DFT results

* Ge<sub>2</sub>Sb<sub>2</sub>Se<sub>5</sub> (Cm): r2SCAN formation energy -0.19 eV per atom
* CdHg<sub>2</sub>SeTe<sub>2</sub> (P3m1): PBE formation energy -0.29 eV per atom
* In2GaScN4 (Pm): rVV10 (remark: doubtful: it includes the strain energy of another functional's geometry) formation energy -0.51 eV per atom
* Fe2CoPd (Cmcm): PET-OMat-S (machine-learned potential) formation energy 0.04 eV per atom